Calculated properties

We ran HSE on a (112̄0)-oriented B₄P₃As surface (P3m1) (8.1 Å slab) and found that its electron affinity is 4.3 eV.
We ran HSE on a (101̄0)-oriented RbKNaSb surface (P3̄m1) (14.6 Å slab) and found that its electron affinity is 2.3 eV.
We ran HSE06+D3(BJ) on a 2D sheet of Hf₃Ti₂S₅Se₅ (Cm) (2L) and found that its electron affinity is 5.2 eV.
When a 2D sheet of AgHS (Aem2) (4L) is calculated with r2SCAN+rVV10, the electron affinity is 3.5 eV.
When a (010)-oriented LaCuO₃ surface (Pbcm) (6.3 Å slab) is calculated with GGA-PBEsol, the electron affinity is 4.1 eV.
We ran HISS+SOC on a sheet of Ta3TeI7 (P63mc) (1 layer) (remark: doubtful) and found that its electron affinity is 4.2 eV.
We ran HISS on a (112̄0)-oriented SrNiF₆ surface (R3̄m) (10.7 Å slab) and found that its electron affinity is 7.2 eV.
We ran GGA-PBEsol on the (001) surface of CuSnSbSe3 (P21/m) (8.7 Å film) and found that its electron affinity is 4.1 eV.
We ran HSE12 on a S_Se× center in a sheet of Sn₃S₄Se₂ (36-atom host supercell) (remark: doubtful) and found that its electron affinity is 4.8 eV.
We ran HISS on a (112̄0)-oriented RaGaAs surface (P3m1) (6.5 Å slab) and found that its electron affinity is 2.5 eV.
We ran HSE on a (010)-oriented Sr₂ZnNAs surface (P2₁/m) (6.0 Å slab) and found that its electron affinity is 2.5 eV.
When a (001)-oriented BaSiF₆ surface (Fm3̄m) (12.8 Å slab) is calculated with optB88-vdW, the electron affinity is 2.1 eV.